{"formula": "amorphous SiO2/largely crystalline HfO2 with a layer of Rb oxide", "xc": "r2SCAN with HSE06's opening", "remark": "a learned potential made the glass", "calculated bandgap (slab calculation) [eV]": 3.858}